Simulation summary

[SevenNet-l3i5 (machine-learned potential)] Al2 In1 N4 Sc1 (space group P3m1, #156), ε_biax = +2% in the (10-10) plane, all other strains zero: energy relative to the unstrained cell = 11.22 meV/atom, mean in-plane stress, positive in tension = 6.702 GPa